Rb2PdSb2 (Cmcm) by r2SCAN+rVV10 → formation energy -0.57 eV/atom